First-principles data

* Rb2IrF6 (P-3m1), 193Ir Mössbauer spectrum: r²SCAN isomer shift against Ir metal (Ir) -1.60 mm/s
* Na3Ca2NbO6 (#70): HSE computed least direct gap 5.38 eV, computed band gap with spin-orbit coupling 5.32 eV
* Ir2Ga (#36), 193Ir Mössbauer spectroscopy: r²SCAN mean isomer shift against Ir metal -0.53 mm/s
* CsHgIBr2 (P21/m): r2SCAN+rVV10 volume 37.2 Å³ per atom
* Ti2Bi3Sb (#42): r²SCAN sizes of spin moments (with spin-orbit coupling, Ti) 0.71 μB
* ZrTi2Co (#62): r²SCAN mean Bader basin volume (Zr) 17.8 Å³, mean Bader basin volume (Ti) 13.8 Å³, mean Bader basin volume (Co) 22.0 Å³
* BaPd2Sb2 (#139): r2SCAN+rVV10 states at the Fermi level 0.39 per eV per atom
* Ti6ZnBi2 (#189): r²SCAN states at the Fermi level per eV per atom of its element (Ti 3d) 0.85, states at the Fermi level per eV per atom of its element (Zn 3d) 0.036, states at the Fermi level per eV per atom of its element (Bi 6s) 0.003, states at the Fermi level per eV per atom of its element (Bi 6p) 0.062